{"compound": "LaCoIn5", "space_group": "P4/mmm", "method": "DFT-r2SCAN", "density of states N(E) averaged over approximately E_F ± 0.4 eV [states/eV per atom]": 0.442}
{"compound": "Cd2Ag3CuSi2S4Te4", "space_group": "C2, no. 5", "method": "DFT-r2SCAN", "theoretical VBM–CBM gap [eV]": 0.49}
{"compound": "Sn5Sr", "space_group": "Immm, no. 71", "method": "DFT-PBEsol", "theoretical VBM–CBM gap [eV]": 0.00}
{"compound": "Bi2Ba5OSe", "space_group": "P4/mmm, no. 123", "method": "SCAN", "theoretical largest spacing between adjacent energy levels near the Fermi level [eV]": 0.710, "theoretical highest occupied to lowest unoccupied eigenvalue gap [eV]": 0.710}